DFT results

CCSD(T) with measured sublimation enthalpies run on the reaction Ru(cod)(CO)3(g) + 8 NH3(g) → Ru(s) + 8 HCN(g) + 3 CO(g) + 14 H2(g), cod: 1,5-cyclooctadiene finished: ΔHr at 298 K = 15.19 eV
ωB97M-V with measured sublimation enthalpies and rev-vdW-DF2's formation energy of the solid run on reaction Ru(chd)(CO)3(g) + SiH3CH3(g) → RuSi(s) + chd(g) + 1/6 C6H6(g) + 3 CO(g) + 5/2 H2(g), chd: 1,3-cyclohexadiene (remark: this method missed its lab check) finished: ΔHr at 298 K = 0.71 eV